Computed values

| formula | symmetry | case | functional | remark | result |
|---|---|---|---|---|---|
| non-crystalline In–Ga–Zn oxide with [In]:[Ga]:[Zn] = 2:1:1 | - | O atom (bonded to 1 In, 1 Ga and 2 Zn; 2.85 Å from the defect) at an O vacancy with one H 2.6 Å away (charge -1; as H on metal; the missing O was bonded to 2 In and 2 Zn; the metals nearest to the vacant site are Zn at 1.6 Å, In at 1.9 Å, In at 2.1 Å, Zn at 2.5 Å and Zn at 3.5 Å) | DFT (r2SCAN) | such values missed their lab check; a learned potential made the glass; metals trap two of the electrons, and in HSE06 such forms are almost never as stable as charge +1 | ¹⁷O quadrupole coupling constant (C_Q) 3.05 MHz; quadrupolar asymmetry parameter ηQ 0.61 |
| Nb | Im3̄m | Nb-site Zn impurity at the mixed dislocation (b = 1/2⟨111⟩, character angle 71°), 1/2⟨111⟩(110) slip system, dislocation line along ⟨111⟩, one defect every 8.5 Å along the dislocation | r²SCAN on PBEsol geometries | this method missed its lab check in other metals | defect–dislocation binding energy, positive for attraction 0.43 eV |
| Ti | P6₃/mmc | Co substituting for Ti at the I2 intrinsic stacking fault on (0001) | RPBE on r²SCAN geometries | not checked against measurements; a lower structure may be missing | segregation energy at the site closest to the fault plane (negative = bound) -0.061 eV |
| Co | Fm3̄m | B-steps, running along a close-packed direction with triangular microfacets, on the (111) surface, vicinal model: unreconstructed (331), single-height steps, terrace width = 5.0 Å | r²SCAN+rVV10 on rescaled PBEsol geometries | this method missed its lab check | step formation energy E_step per unit cell along the step 442 meV; formation energy per unit length of step edge 178.2 meV/Å |
| non-crystalline In–Ga–Zn oxide with [In]:[Ga]:[Zn] = 1:3:6 | - | Zn atom (neighbours O at 1.98, 2.02 and 2.04 Å; H at 1.67 Å; nearest metal Zn at 2.86 Å; 1.67 Å from the defect) at an O vacancy holding one H (charge -1; as H on metal; the missing O was bonded to 1 Ga and 3 Zn; nearest metals Zn at 1.5 Å, Ga at 1.7 Å, Zn at 2.0 Å, Zn at 2.3 Å and Ga at 3.4 Å) | DFT (r2SCAN) | such values missed their lab check; a learned potential made the glass; metals trap two of the electrons, and in HSE06 such forms are almost never as stable as charge +1 | zinc-67 quadrupolar coupling C_Q 25.3 MHz; quadrupolar asymmetry parameter ηQ 0.35 |
| elementary step SiI₃N(CH₃)₂* → SiI₂N(CH₃)₂* + I* on the Si-terminated (210) surface of HfSi (cell with b < c < a) | - | - | harmonic transition-state theory on rev-vdW-DF2 | this method missed its lab check on barriers; it probably has a faster way to split; further bonds break past the saddle | log10 of the site-normalized backward rate constant in s⁻¹ at unit coverages, 300 °C 1.7; base-10 logarithm of the reactive sticking coefficient at 300 °C 0.0 |
| alpha-quartz GeO₂ | - | (F_O–Si_Ge) defect complex, q = +1 | DFT (r2SCAN) | - | Ge Bader charge (one atom, 2.2 Å from the defect center) 2.48 e; O Bader charge (one atom, 2.3 Å from the defect center) -1.23 e; O Bader charge (one atom, 2.4 Å from the defect center) -1.23 e; partial charge q from Bader analysis of one O atom 2.6 Å away from the defect center, the lower in signed value of 2 types there -1.44 e; Bader charge of one O atom 2.6 Å from the defect center (higher value of the 2 types at that distance) -1.27 e; O Bader charge (one atom, 3.3 Å from the defect center) -1.46 e |
| monoclinic Ga₂O₃ | - | (Cl_O–Zn_Ga) defect complex, charge +1, spin 1/2, on the Ga site with 4 O at a mean 1.84 Å and the O site with 3 Ga at a mean 1.91 Å, about C1 symmetry, nucleus: Zn with 3 O at 1.84 to 1.93 Å and 1 Cl at 2.31 Å, part of the defect, 1.93 Å from the atom with the most spin | DD-PBE0 on HSE06 geometries | - | CQ(⁶⁷Zn) 40.2 MHz; ∫(ρ↑ − ρ↓) dV over the atom's Voronoi cell -0.002 electrons |
| freestanding (100)-oriented ZrO₂ thin film 6 cation layers thick, cut from the ferroelectric orthorhombic Pca2_1 phase | - | polar axis along c, 1×2 supercell, clean surfaces, 2 In substituting for Zr in the second cation layer, 1 O vacancy, both per 51 Å² supercell | LDA on r²SCAN+rVV10 geometries | the same calculation in r2SCAN+rVV10 missed its lab check; the doped film is only metastable with the dopants in the middle; includes a rearrangement of a face with the dopants in the middle | energy change on moving In from the film's middle to the site, negative if favorable -0.227 eV per In |
| free-standing Hf₀.₅Zr₀.₅O₂ slab (parent phase: monoclinic P21/c, orientation: (110), cation layers: 8) | - | cations ordered in alternating Hf and Zr planes, 1 HCl per surface, in-plane cell area 38 Å² | r²SCAN+rVV10 | not checked against measurements; sensitive to the arrangement of H | ECN of cation layer 1 from the higher-vacuum-level face 5.9; ECN of cation layer 2 from the higher-vacuum-level face 6.7; ECN of cation layer 3 from the higher-vacuum-level face 6.7; ECN of cation layer 4 from the higher-vacuum-level face 6.7; ECN of cation layer 5 from the higher-vacuum-level face 6.7; ECN of cation layer 6 from the higher-vacuum-level face 6.7 |
| reaction Ru(dmbd)(CO)3* → Ru(CO)3* + dmbd* on Al-terminated RuAl(100) precovered with 22.3 Ru per nm² | - | 1.61 nm² cell, dmbd: 2,3-dimethylbutadiene | RPBE//rev-vdW-DF2 | an adsorbed state may be short-lived; it may split as it lands; the surface itself rearranges; may include the slab's own magnetism; the layer rearranges into a higher form than its reference, and a lower one may exist; the search may have missed a lower arrangement of the layer; no saddle was found on the path | ΔE_max of the proposed path vs. adsorbed reactant 0.57 eV |
| hydroxylated α-Al₂O₃(0001) surface bearing 15.3 bridging OH per nm² | - | reaction O-BCl2* + H2O → O-BCl(OH)* + HCl (co-reactant's ligand exchange; following O-H* + BCl3 → O-BCl2* + HCl; the grafted B is bonded to one O of the surface), 1.37 nm² supercell | r²SCAN+rVV10 | - | energy of the slab's highest occupied state with respect to vacuum prior to reaction -6.19 eV; vacuum-referenced LUMO level of the slab prior to the reaction -0.96 eV; E_HOMO (slab, vs. vacuum, after reaction, any gas product removed) -6.35 eV; E_LUMO of the reacted slab vs. vacuum (any gas-phase product removed) -1.06 eV |
| a-InZnO (In:Zn = 2:1) | - | Zn atom (bonded to 4 O; 2.41 Å from the defect) at interstitial H (charge -1; as a hydroxyl; nearest metals Zn at 2.4 Å, In at 2.5 Å, Zn at 2.6 Å, In at 2.8 Å and In at 3.1 Å) | DFT (r2SCAN) | not checked against measurements; a learned potential made the glass; metals trap two of the electrons, and in HSE06 such forms are almost never as stable as charge +1; includes a lasting rearrangement of the glass; without the cell's charged background, about 0.2 eV higher per unit of positive charge; with the core hole its sign may differ | initial-state Zn 1s binding energy relative to the average for zinc in the defect-free film 0.07 eV; ΔEB(Zn 1s, initial state) with respect to the same site in the defect-free cell 0.16 eV |
| SiH(NMe2)3 adsorbed on fluorinated bixbyite Y2O3(111), with 3.1 bridging F per nm² | - | intact molecule, surface coverage 0.52 nm^-2 | HSE06-D3//r²SCAN+rVV10 | not checked against measurements | binding energy to the surface (negative if bound) -1.62 eV |
| ordered AlSb₀.₇₅As₀.₂₅ | P4̄3m | point defect Ptᵢ, alloy with ordered site occupancies | r²SCAN+rVV10 | - | Bader charge of the Pt atom in charge state +1 -1.50 e; Bader charge of the Pt atom in charge state 0 -1.50 e |
| bare amorphous HfO2 | - | ligand transfer O* + MoF6 → O-MoF5* + F*, which hands F to a top Hf atom (originally bonded to 5 O), 1.19 nm² cell | RPBE//r²SCAN+rVV10 | not checked against measurements; one patch of a glass that a learned potential made | adsorption energy before reaction (negative if bound) -1.25 eV; reaction energy from the separated reactants to the product -1.78 eV; reaction energy relative to the separated reactants, at the most favorable site found -1.81 eV |
| water-induced Ta–O bond scission in aqueous TaO(OH)₂-OTaO(OH)₂ (a molecular model of Ta₂O₅) | - | hydrolytic cleavage in neat water with 2 additional explicit waters | ωB97M-V/SMD//B3LYP-D4 | this method missed its lab check; includes the metal's uptake of water; the metal may hold too few waters; forms with a further bridge, which can be much lower, were left out | Gibbs free energy of association of the separated reactants into the reactant complex at 25 °C -67.9 kJ mol⁻¹; ΔG of the product complex vs. separated reactants (25 °C) -14.0 kJ mol⁻¹ |
| non-crystalline In–Ga–Zn oxide with [In]:[Ga]:[Zn] = 1:2:1 | - | O atom (neighbours Ga at 1.81 Å (which has 4 O), Ga at 1.86 Å (4 O), In at 2.25 Å (4 O); 2.67 Å from the defect) at an O vacancy holding one H (charge -1; as H on metal; the missing O was bonded to 1 In, 1 Ga and 1 Zn; nearest metals Zn at 1.7 Å, Ga at 1.9 Å, In at 2.6 Å, Ga at 3.0 Å and Ga at 3.4 Å) | DFT (r2SCAN) | not checked against measurements; a learned potential made the glass; it may ionize in a larger cell; metals trap two of the electrons, and in HSE06 such forms are almost never as stable as charge +1; without the cell's charged background, about 0.2 eV higher per unit of positive charge; with the core hole its sign may differ | initial-state O 1s binding energy relative to the average for oxygen in the defect-free film -0.22 eV; ΔEB(O 1s, initial state) with respect to the same site in the defect-free cell -0.82 eV |
| Si(001) 2x1 (rest of the surface covered with Cl) | - | reaction GeH3SiH3(g) → GeH2SiH3* + H* (dissociative adsorption) at the two atoms of one dimer (bare Si and bare Si), 2.36 nm² supercell | transition-state theory on HSE06-D3(BJ)//r²SCAN+rVV10 | r2SCAN+rVV10 missed its lab check on barriers | log10 of the pseudo-first-order rate constant (s⁻¹) for reaction of a free site with the gas at 1 Torr and 800 °C 4.3; log10 of the pseudo-first-order rate constant (s⁻¹) for reaction of a free site with the gas at 1 Torr and 1000 °C 3.9; lg(k/s⁻¹) for passage over the barrier from the adsorbed state at 400 °C 10.4; lg(k/s⁻¹) for passage over the barrier from the adsorbed state at 600 °C 10.8; lg(k/s⁻¹) for passage over the barrier from the adsorbed state at 800 °C 11.1; lg(k/s⁻¹) for passage over the barrier from the adsorbed state at 1000 °C 11.3 |
| wurtzite-phase Al₀.₆₇Sc₀.₃₃N (0001) layer between two grounded Ti-terminated TiN (111) contacts | - | 8 cation planes thick, ordered alloy with zigzag chains of the rarer cation, rock-salt TiN strained to fit the film, abrupt single-domain model, polarized from bottom to top, with one N moved from the film's outermost layer into the electrode at the top interface, one per 55 Å², neutral cell, planes counted from the interface that the polarization points away from | r²SCAN+rVV10 | not checked against measurements; the electrode is strained by up to 5.6% | defect-induced band shift in cation layer 1 with respect to the Fermi level 0.00 eV; defect-induced band shift in cation layer 2 with respect to the Fermi level -0.06 eV; defect-induced band shift in cation layer 3 with respect to the Fermi level -0.12 eV; defect-induced band shift in cation layer 4 with respect to the Fermi level -0.21 eV; defect-induced band shift in cation layer 5 with respect to the Fermi level -0.30 eV; defect-induced band shift in cation layer 6 with respect to the Fermi level -0.37 eV |
| pristine Ru(0001) | - | band of the symmetric C-H stretch of CH3 bonded to N (one mode per cell) at the reacting site after the step NMe2* → NMe* + CH3* (earlier: NMe2 is adsorbed alone), cell area 1.0 nm² | DFT-PBEsol | the product may have lower forms | mean bond length ⟨r⟩ of the stretching bonds 1.105 angstrom |
| zb-AlN supercell whose cation sublattice is 2.08% hafnium and whose anion sublattice is 2.08% carbon | - | fully relaxed Al₄₇HfCN₄₇ supercell, one special quasi-random structure | r²SCAN+rVV10 | - | effective number of nearest neighbors of Al 4.0; average first-shell bond length of Al 1.895 angstrom; effective number of nearest neighbors of Hf 4.0; average first-shell bond length of Hf 2.038 angstrom; effective number of nearest neighbors of N 4.0; average first-shell bond length of N 1.896 angstrom |
| 3C-SiC | F-43m | Re on Si's site, charge +1, 2 unpaired electrons, no free-carrier scattering, 1e20 defects/cm³ | PBEsol (partly with r²SCAN force constants) + T-matrix and Boltzmann transport | the same calculation in r2SCAN missed its lab check on dopants that give free carriers; the defect's scattering is probably a little low; leaves out scattering by the defect's spin or reorientation | mean phonon-defect scattering rate τ⁻¹ at 2 THz from the force-constant perturbation VK alone 0.094 ns⁻¹; mean phonon-defect scattering rate τ⁻¹ at 3 THz from the force-constant perturbation VK alone 0.52 ns⁻¹; mean phonon-defect scattering rate τ⁻¹ at 4 THz from the force-constant perturbation VK alone 1.8 ns⁻¹; mean phonon-defect scattering rate τ⁻¹ at 6 THz from the force-constant perturbation VK alone 15 ns⁻¹; mean phonon-defect scattering rate τ⁻¹ at 8 THz from the force-constant perturbation VK alone 100 ns⁻¹; mean phonon-defect scattering rate τ⁻¹ at 12 THz from the force-constant perturbation VK alone 49 ns⁻¹ |
| α-cristobalite SiO2(101) with 4.9 single silanols per nm² | - | band of the twist of CH2 bonded to C and Si (mixed with the rock of CH3 bonded to C; the higher in wavenumber of 2 such; one mode per cell) at the reacting site after the step O-H* + Si(nPr)Cl3 → O-Si(nPr)Cl2* + HCl, 1.6 nm² cell | rev-vdW-DF2 | not checked against measurements; the product may have lower forms | out-of-plane IR intensity per cell 0.3 km/mol |